Calculated properties

Calculations on Pt5AgP (space group P4/mmm) (r2SCAN structure) with r2SCAN + Boltzmann transport with a constant mean free path (remark: not checked against measurements; the lattice has imaginary phonons at 295 K in one or more functionals) yield a transverse orbital magnetoresistance Δρ/ρ at Bλ = 100 T nm (averaged over three axes) of 2.3 %, a transverse orbital magnetoresistance Δρ/ρ at Bλ = 1000 T nm (averaged over three axes) of 57 %, a longitudinal Lorentz-force magnetoresistance Δρ/ρ0 (three-axis mean, B × mean free path = 100 T nm) of 0.82 % and a longitudinal Lorentz-force magnetoresistance Δρ/ρ0 (three-axis mean, B × mean free path = 1000 T nm) of 18 %. Calculations on β-TiCu₃ (r2SCAN-optimized geometry with lattice parameters a < c < b) with HSE06 + Boltzmann transport with a constant mean free path (remark: not checked against measurements) yield a transverse orbital magnetoresistance Δρ/ρ at Bλ = 100 T nm (averaged over three axes) of 1.9 %, a transverse orbital magnetoresistance Δρ/ρ at Bλ = 1000 T nm (averaged over three axes) of 33 %, a longitudinal Lorentz-force magnetoresistance Δρ/ρ0 (three-axis mean, B × mean free path = 100 T nm) of 1.3 % and a longitudinal Lorentz-force magnetoresistance Δρ/ρ0 (three-axis mean, B × mean free path = 1000 T nm) of 16 %. With LAK + Boltzmann transport with a constant mean free path, we obtain for YNiB4 (space group I4/mmm) (r2SCAN structure) (remark: not checked against measurements) a transverse orbital magnetoresistance Δρ/ρ at Bλ = 100 T nm (averaged over three axes) of 2.3 %, a transverse orbital magnetoresistance Δρ/ρ at Bλ = 1000 T nm (averaged over three axes) of 49 %, a longitudinal Lorentz-force magnetoresistance Δρ/ρ0 (three-axis mean, B × mean free path = 100 T nm) of 1.0 % and a longitudinal Lorentz-force magnetoresistance Δρ/ρ0 (three-axis mean, B × mean free path = 1000 T nm) of 23 %. With LAK + Boltzmann transport with a constant mean free path, we obtain for NaPb3 (space group Pm-3m) (r2SCAN structure) (remark: not checked against measurements) a transverse orbital magnetoresistance Δρ/ρ at Bλ = 100 T nm (averaged over three axes) of 2.2 %, a transverse orbital magnetoresistance Δρ/ρ at Bλ = 1000 T nm (averaged over three axes) of 42 %, a longitudinal Lorentz-force magnetoresistance Δρ/ρ0 (three-axis mean, B × mean free path = 100 T nm) of 1.0 % and a longitudinal Lorentz-force magnetoresistance Δρ/ρ0 (three-axis mean, B × mean free path = 1000 T nm) of 19 %. With r2SCAN + spin-orbit coupling + Boltzmann transport with a constant mean free path, we obtain for Sc2Ir5SiB2 (space group P4/mbm) (r2SCAN structure) (remark: not checked against measurements) a transverse orbital magnetoresistance Δρ/ρ at Bλ = 100 T nm (averaged over three axes) of 3.3 %, a transverse orbital magnetoresistance Δρ/ρ at Bλ = 1000 T nm (averaged over three axes) of 75 %, a longitudinal Lorentz-force magnetoresistance Δρ/ρ0 (three-axis mean, B × mean free path = 100 T nm) of 1.1 % and a longitudinal Lorentz-force magnetoresistance Δρ/ρ0 (three-axis mean, B × mean free path = 1000 T nm) of 16 %. With r2SCAN + spin-orbit coupling + Boltzmann transport with a constant mean free path, we obtain for Hf2Ni3Si4 (space group Cmce) (r2SCAN structure, axes a < c < b) (remark: not checked against measurements) a transverse orbital magnetoresistance Δρ/ρ at Bλ = 100 T nm (averaged over three axes) of 1.9 %, a transverse orbital magnetoresistance Δρ/ρ at Bλ = 1000 T nm (averaged over three axes) of 50 %, a longitudinal Lorentz-force magnetoresistance Δρ/ρ0 (three-axis mean, B × mean free path = 100 T nm) of 0.65 % and a longitudinal Lorentz-force magnetoresistance Δρ/ρ0 (three-axis mean, B × mean free path = 1000 T nm) of 14 %. With PBEsol + Boltzmann transport with a constant mean free path, we obtain for CaCd₂ (space group Imma) (structure optimized with r2SCAN, axes chosen so that c > b > a) (remark: not checked against measurements) a transverse orbital magnetoresistance Δρ/ρ at Bλ = 100 T nm (averaged over three axes) of 3.4 %, a transverse orbital magnetoresistance Δρ/ρ at Bλ = 1000 T nm (averaged over three axes) of 70 %, a longitudinal Lorentz-force magnetoresistance Δρ/ρ0 (three-axis mean, B × mean free path = 100 T nm) of 1.8 % and a longitudinal Lorentz-force magnetoresistance Δρ/ρ0 (three-axis mean, B × mean free path = 1000 T nm) of 32 %. With r2SCAN + spin-orbit coupling + Boltzmann transport with a constant mean free path, we obtain for Ta₂Be₁₇ (space group R3̄m) (relaxed using the r2SCAN functional) (remark: not checked against measurements) a transverse orbital magnetoresistance Δρ/ρ at Bλ = 100 T nm (averaged over three axes) of 1.6 %, a transverse orbital magnetoresistance Δρ/ρ at Bλ = 1000 T nm (averaged over three axes) of 43 %, a longitudinal Lorentz-force magnetoresistance Δρ/ρ0 (three-axis mean, B × mean free path = 100 T nm) of 1.0 % and a longitudinal Lorentz-force magnetoresistance Δρ/ρ0 (three-axis mean, B × mean free path = 1000 T nm) of 34 %. Calculations on BaTl2 (space group P63/mmc) (r2SCAN structure) with HSE06 + Boltzmann transport with a constant mean free path (remark: not checked against measurements) yield a transverse orbital magnetoresistance Δρ/ρ at Bλ = 100 T nm (averaged over three axes) of 7.5 %, a transverse orbital magnetoresistance Δρ/ρ at Bλ = 1000 T nm (averaged over three axes) of 150 %, a longitudinal Lorentz-force magnetoresistance Δρ/ρ0 (three-axis mean, B × mean free path = 100 T nm) of 2.4 % and a longitudinal Lorentz-force magnetoresistance Δρ/ρ0 (three-axis mean, B × mean free path = 1000 T nm) of 22 %. With PBEsol + Boltzmann transport with a constant mean free path, we obtain for Ti₅Al₂C₃ (space group R3̄m) (relaxed using the r2SCAN functional) (remark: not checked against measurements) a transverse orbital magnetoresistance Δρ/ρ at Bλ = 100 T nm (averaged over three axes) of 3.0 %, a transverse orbital magnetoresistance Δρ/ρ at Bλ = 1000 T nm (averaged over three axes) of 92 %, a longitudinal Lorentz-force magnetoresistance Δρ/ρ0 (three-axis mean, B × mean free path = 100 T nm) of 1.6 % and a longitudinal Lorentz-force magnetoresistance Δρ/ρ0 (three-axis mean, B × mean free path = 1000 T nm) of 21 %. With r2SCAN + Boltzmann transport with a constant mean free path, we obtain for Cu₄Al (space group P2₁3) (relaxed using the r2SCAN functional) (remark: not checked against measurements) a transverse orbital magnetoresistance Δρ/ρ at Bλ = 100 T nm (averaged over three axes) of 2.3 %, a transverse orbital magnetoresistance Δρ/ρ at Bλ = 1000 T nm (averaged over three axes) of 50 %, a longitudinal Lorentz-force magnetoresistance Δρ/ρ0 (three-axis mean, B × mean free path = 100 T nm) of 1.0 % and a longitudinal Lorentz-force magnetoresistance Δρ/ρ0 (three-axis mean, B × mean free path = 1000 T nm) of 17 %. Calculations on BaNb₇O₉ (space group P4/mmm) (relaxed using the r2SCAN functional) with r2SCAN + spin-orbit coupling + Boltzmann transport with a constant mean free path (remark: not checked against measurements) yield a transverse orbital magnetoresistance Δρ/ρ at Bλ = 100 T nm (averaged over three axes) of 1.8 %, a transverse orbital magnetoresistance Δρ/ρ at Bλ = 1000 T nm (averaged over three axes) of 68 %, a longitudinal Lorentz-force magnetoresistance Δρ/ρ0 (three-axis mean, B × mean free path = 100 T nm) of 0.72 % and a longitudinal Lorentz-force magnetoresistance Δρ/ρ0 (three-axis mean, B × mean free path = 1000 T nm) of 12 %.